Calculated properties

Calculations on CInNbTa in P-3m1 with r²SCAN+SOC yield an average DOS within approximately ±0.2 eV of the Fermi level of 0.418 states/eV per atom.